Calculated properties

Within DFT-PBE, vanadium dioxide [Fm-3m] is found to have a computed bandgap energy of 0.00 eV. When VO2 (phase not stated) is measured, the optical gap is 0.6 eV (semiconducting low-temperature phase, approximate, gradual absorption edge, optical absorption).

Ge8Se3Te5 [Cm] was studied in rev-vdW-DF2 (remark: doubtful: it includes the strain energy of another functional's geometry), where its formation energy per atom equals -0.18 eV atom⁻¹.